We ran HSE06 with spin–orbit coupling on electrons in the conduction band of Bi<sub>3</sub>ScS<sub>6</sub> (#11) and found that its thermoelectric power (TEP) at 300 K with doping of 1e+21 per cubic centimetre is -12 μV K⁻¹.

When UMo<sub>13</sub>P<sub>9</sub> (#187) is calculated with r²SCAN, the lowest plasmon energy is 22.67 eV and the width of the energy range where the principal components of Re ε differ in sign is 0.00 eV.

We ran r2SCAN with HSE06 band edges on an O<sub>N</sub> center in BeCN<sub>2</sub> (#119) and found that its transition level ε(-/2-) measured down from the CBM is 0.50 eV and its transition level ε(2-/3-) measured down from the CBM is 0.01 eV.

We ran r²SCAN on NbRuRhPt (Pmmm) and found that its asymmetry parameter of the electric field gradient at Rh is 0.49, its EFG V<sub>zz</sub> (Pt) is 4.52 ×10²¹ V/m² and its asymmetry parameter of the electric field gradient at Pt is 0.08.

We ran r2SCAN with spin–orbit coupling on ZrVS<sub>4</sub> (#12) and found that its MAE per unit volume is 0.24 MJ/m³ and its MAE is 0.18 meV per magnetic atom.

When a random substitutional alloy of CuGa<sub>x</sub>B<sub>1−x</sub>Se<sub>2</sub> (x = 0.375) (#122) is calculated with HSE06, the calculated bowing constant of the band gap is 1.08 eV.

We ran r2SCAN with HSE06 band edges on an In<sub>i</sub> center in CaFe2O4-type SrIn<sub>2</sub>O<sub>4</sub> (under the most favorable growth conditions for the defect) (remark: further charges may be stable) and found that its formation energy for E<sub>F</sub> in the middle of the band gap is 2.39 eV.

We ran r2SCAN with HSE06 band edges on a Fe<sub>Mg</sub> center in BaMgF<sub>4</sub> (#36) (under the most favorable growth conditions for the defect) and found that its formation energy for E<sub>F</sub> in the middle of the band gap is -0.25 eV.

We ran r2SCAN with spin–orbit coupling on CaGa<sub>2</sub>P<sub>2</sub> (#194) (remark: The undoped crystal's own electrons and holes change the coefficient by 10 μV/K or more up to 10¹⁸ per cm³ at 600 K and up to 10¹⁹ at 900 K, and the second set's often at heavier doping and lower temperature too. Those values hang on the gap, and on giving electrons and holes the same relaxation time. r2SCAN usually makes a gap too narrow. HSE06 gives these bands a gap of 0.76 eV) and found that its Seebeck coefficient α at 900 K without doping is -4 μV K⁻¹.

We ran HSE06 on a V<sub>Te</sub> center in Ge<sub>3</sub>TeSe<sub>2</sub> (#156) (remark: further charges may be stable) and found that its transition level ε(2+/2-) measured from the VBM is 0.01 eV and its transition level ε(2+/2-) measured down from the CBM is 0.69 eV.

When interstitial H in YCuTe2 (P3m1) is calculated with DD-RSH-CAM, the transition level ε(+/-) measured from the VBM is 0.28 eV and the transition level ε(+/-) measured down from the CBM is 0.92 eV.

When CaIr<sub>2</sub>Si<sub>2</sub> (#139) is calculated with r²SCAN, the magnitude of the Ir quadrupole coupling constant is 88.3 MHz and the highest Ir NQR frequency is 44.1 MHz.

We ran r2SCAN with HSE06 band edges on a Sb<sub>Ge</sub> center in HfGe<sub>2</sub>O<sub>6</sub> (#15) (under the most favorable growth conditions for the defect) and found that its formation energy for E<sub>F</sub> in the middle of the band gap is 1.07 eV.

When MnTa<sub>2</sub>Se<sub>5</sub> (#63) is calculated with r²SCAN, the Curie-Weiss temperature θ<sub>CW</sub> is 275 K.

We ran r2SCAN shifted to the HSE06 gap on KAgBeF<sub>5</sub> (#15) and found that its Abbe number V<sub>d</sub> is 5.5.

We ran r2SCAN+rVV10 on P-6m2 LiPd(10-11) on Fd-3m YIr2(111) (remark: the work of separation missed its lab check) and found that its contact potential difference Φ(LiPd) − Φ(YIr<sub>2</sub>) is -0.27 eV.